DFT results

monoclinic Hf3SSe5 (space group Cm), 2D slab, 1L nanosheet
functional: PBE+D3(BJ)
calculated smallest direct gap: 0.737 eV

trigonal TaMoW2N4 (space group P3m1)
functional: SevenNet-0 (machine-learned potential)
formation energy: -0.5 eV/atom

InTlS2-III(11-20), 9.6 Å thick film
functional: PBEsol
ionization energy: 4.7 eV

tetragonal ordered Sn0.5Ge0.5O2 (space group I41md)
functional: HSEsol
calculated band gap: 2.8 eV

rhombohedral ordered In0.5Ga0.5AlO3 (space group R3), neutral Ga-on-In antisite defect, 40-atom supercell, referenced to the pure elements
functional: PBE+D3(BJ)
remark: doubtful: it includes the strain energy of another functional's geometry
formation energy: -0.8 eV

orthorhombic CrVO2Cl2 (space group Pmm2), 2D slab, number of layers: 2
functional: LDA+U
net magnetic moment: 0.8 μB/atom

monoclinic V3TiO8 (space group P2/m), P substitutional on O (site 3 of 4), doped with 6.25% phosphorus
functional: vdW-DF2
density of states within about 0.4 eV of the Fermi level: 0.445 states/eV per atom
spin polarisation near the Fermi level: 92.27 %
net spin moment of the cell: 11 μB
largest spin moment on one atom: 2.105 μB

rhombohedral AlFe2BiO6 (space group R3), neutral Al-on-Fe antisite defect (site 1 of 2), 40 atoms/cell
functional: PBE
net spin moment of the cell: 5 μB
largest spin moment on one atom: 3.781 μB

cubic ordered AlAs0.25P0.75 (space group P-43m)
functional: PBEsol
birefringence (extraordinary less ordinary index): 0.000

orthorhombic CuNiO4(110) (space group Imma), 6.0 Å thick film
functional: PBE
net magnetic moment: 0.2 μB/atom

orthorhombic perovskite ZrSrO3(100) (space group Pnma), 5.8 Å thick film
functional: PET-MAD-S 1.6 (machine-learned potential)
surface energy: 1.2 J/m2

Bi2AsSb3Se4Te5, 2D slab
functional: vdW-DF-C09
remark: doubtful: it includes the strain energy of another functional's geometry
energy of mixing from Bi3Sb3Se4Te5 and As3Sb3Se4Te5 as such sheets: 7.193 meV/atom

tetragonal Pd2SrAs2(100) (space group I4/mmm), 8.7 Å thick film
functional: LDA
remark: doubtful: it includes the strain energy of another functional's geometry
surface energy: 1.0 J/m2

rhombohedral SnSi11 (space group R3)
functional: r²SCAN
calculated widest gap near the Fermi level: 0.573 eV
calculated gap between filled and empty levels: 0.573 eV

orthorhombic IrTiO4 (space group Cmmm)
functional: PBE
volume: 11 Å³/atom

cubic Y4Ge3 (space group I-43d), As substitutional on Ge, doped with 16.7% arsenic
functional: r²SCAN+rVV10
density of states within about 0.4 eV of the Fermi level: 0.600 states/eV per atom